Calculated properties

When VI$_2$Br (space group Amm2) is calculated with r2SCAN+U+rVV10, the distance between the nearest vanadium and bromine atoms is 2.55 Å and the distance between the nearest vanadium and iodine atoms is 2.75 Å.

When Ba3OSSe (space group P21/m, monoclinic) is calculated with r2SCAN+rVV10, the distance between the nearest barium and oxygen atoms is 2.38 Å, the distance between the nearest barium and sulfur atoms is 3.04 Å and the distance between the nearest barium and selenium atoms is 3.26 Å.

We ran r2SCAN on In$_3$La$_4$Si (space group Pmm2) and found that its distance between the nearest indium and silicon atoms is 2.80 Å, its first-neighbor distance r(In–In) is 2.90 Å, its distance between the nearest lanthanum and silicon atoms is 3.27 Å and its distance between the nearest lanthanum and indium atoms is 3.33 Å.

We ran r2SCAN on Ba5Mg (space group Cmmm) and found that its distance between the nearest barium and magnesium atoms is 3.89 Å and its first-neighbor distance r(Ba–Ba) is 4.18 Å.

We ran r2SCAN on V$_2$RhAg$_2$S$_6$ (space group P$\bar{1}$) and found that its distance between the nearest vanadium and sulfur atoms is 2.26 Å, its distance between the nearest silver and sulfur atoms is 2.36 Å and its distance between the nearest rhodium and sulfur atoms is 2.36 Å.

We ran r2SCAN on Sc2Ni2Sn (space group P4/mbm) and found that its first-neighbor distance r(Ni–Ni) is 2.48 Å, its distance between the nearest scandium and nickel atoms is 2.67 Å and its distance between the nearest nickel and tin atoms is 2.80 Å.

When BaYCuCoO5 (space group P4/nmm) is calculated with r2SCAN+U, the distance between the nearest cobalt and oxygen atoms is 1.79 Å, the distance between the nearest copper and oxygen atoms is 1.96 Å, the distance between the nearest yttrium and oxygen atoms is 2.40 Å and the distance between the nearest barium and oxygen atoms is 2.74 Å.

We ran r2SCAN+rVV10 on BeLuRbSe$_3$ (space group Cmcm) and found that its distance between the nearest beryllium and selenium atoms is 2.23 Å, its distance between the nearest lutetium and selenium atoms is 2.76 Å and its distance between the nearest rubidium and selenium atoms is 3.43 Å.